{"compound": "Co3PtPd2", "system": "(100) film, about 11 Å thick (on the ordered crystal's own axes)", "method": "optB88-vdW", "work function [eV]": 4.85}
{"compound": "Y3Si", "system": "(010) film, about 14 Å thick, with Lu for the outermost Y", "method": "rev-vdW-DF2", "work function [eV]": 3.01}